Calculated properties

## iron monoxide [Cccm, orthorhombic]
r²SCAN+U results
spin polarisation of the current along its most favourable direction: 0.0 %
largest altermagnetic splitting between spin-up and spin-down bands: 0.00 eV
avg. altermagnetic splitting ΔE_avg: 0.000 eV
energy gain of the most stable altermagnetic configuration over the lowest non-altermagnetic one: -49.3 meV per magnetic atom

## AgVF4 [P2_1/c, monoclinic]
r²SCAN+U results
spin polarisation of the current along its most favourable direction: 0.0 %
largest altermagnetic splitting between spin-up and spin-down bands: 0.00 eV
avg. altermagnetic splitting ΔE_avg: 0.000 eV
energy gain of the most stable altermagnetic configuration over the lowest non-altermagnetic one: -6.6 meV per magnetic atom

## KMnH3 [P63/mmc]
r2SCAN results
spin polarisation of the current along its most favourable direction: 0.0 %
largest altermagnetic splitting between spin-up and spin-down bands: 0.00 eV
avg. altermagnetic splitting ΔE_avg: 0.000 eV
energy gain of the most stable altermagnetic configuration over the lowest non-altermagnetic one: -7.6 meV per magnetic atom

## vanadium(III) oxide bromide [Pmmn, orthorhombic]
r²SCAN+U results
spin polarisation of the current along its most favourable direction: 0.0 %
largest altermagnetic splitting between spin-up and spin-down bands: 0.00 eV
avg. altermagnetic splitting ΔE_avg: 0.000 eV

## TiFeGe [Pnma, orthorhombic]
r2SCAN results
spin polarisation of the current along its most favourable direction: 0.0 %
largest altermagnetic splitting between spin-up and spin-down bands: 0.00 eV
avg. altermagnetic splitting ΔE_avg: 0.000 eV
energy gain of the most stable altermagnetic configuration over the lowest non-altermagnetic one: -44.0 meV per magnetic atom

## PbCu6O8 [Fm-3m, cubic]
r2SCAN results
spin polarisation of the current along its most favourable direction: 0.0 %
largest altermagnetic splitting between spin-up and spin-down bands: 0.00 eV
avg. altermagnetic splitting ΔE_avg: 0.000 eV
energy gain of the most stable altermagnetic configuration over the lowest non-altermagnetic one: -1.4 meV per magnetic atom

## KFe2TaSe4 [Cm, monoclinic]
r²SCAN+rVV10 results
spin polarisation of the current along its most favourable direction: 0.0 %
largest altermagnetic splitting between spin-up and spin-down bands: 0.00 eV
avg. altermagnetic splitting ΔE_avg: 0.000 eV
energy gain of the most stable altermagnetic configuration over the lowest non-altermagnetic one: -19.0 meV per magnetic atom

## MnSbO4 [I4_1md, tetragonal]
r²SCAN+U results
spin polarisation of the current along its most favourable direction: 0.0 %
largest altermagnetic splitting between spin-up and spin-down bands: 0.00 eV
avg. altermagnetic splitting ΔE_avg: 0.000 eV
energy gain of the most stable altermagnetic configuration over the lowest non-altermagnetic one: -49.4 meV per magnetic atom

## Co2SiO4 [Fd-3m]
r²SCAN+U results
spin polarisation of the current along its most favourable direction: 0.0 %
largest altermagnetic splitting between spin-up and spin-down bands: 0.00 eV
avg. altermagnetic splitting ΔE_avg: 0.000 eV

## Li2VCl4 [Imma]
r²SCAN+U+rVV10 results
spin polarisation of the current along its most favourable direction: 0.0 %
largest altermagnetic splitting between spin-up and spin-down bands: 0.00 eV
avg. altermagnetic splitting ΔE_avg: 0.000 eV
energy gain of the most stable altermagnetic configuration over the lowest non-altermagnetic one: -0.4 meV per magnetic atom

## CoGaS2Cl [C222, orthorhombic]
r2SCAN results
spin polarisation of the current along its most favourable direction: 0.0 %
largest altermagnetic splitting between spin-up and spin-down bands: 0.00 eV
avg. altermagnetic splitting ΔE_avg: 0.000 eV
energy gain of the most stable altermagnetic configuration over the lowest non-altermagnetic one: -3.2 meV per magnetic atom

## CsVTe2 [P4_222, tetragonal]
r²SCAN+rVV10 results
spin polarisation of the current along its most favourable direction: 0.0 %
largest altermagnetic splitting between spin-up and spin-down bands: 0.00 eV
avg. altermagnetic splitting ΔE_avg: 0.000 eV
energy gain of the most stable altermagnetic configuration over the lowest non-altermagnetic one: -13.3 meV per magnetic atom